Simulation summary

OFR2 gives GaIn3Sb2PAs (Pm, No. 6) (remark: doubtful: it includes the strain energy of another functional's geometry) an energy of mixing ΔE_mix (reference states: GaIn3P3As and GaIn3Sb3As, both in space group Pm) of 24.63 meV/atom.